## HfZrS6 (space group Pm)
r2SCAN results
remark: doubtful: it includes the strain energy of another functional's geometry
mixing energy relative to HfS3 and ZrS3 in the P21/m structure: 1.493 meV/atom